crystal	symmetry	theory	remark	energy of mixing ΔE_mix (reference states: PdCu₄Ni₂ and PdFe₄Ni₂, both in space group P1̄) [meV per atom]
intermetallic PdFe₃CuNi₂	P1	BEEF-vdW	doubtful: it includes the strain energy of another functional's geometry	2.823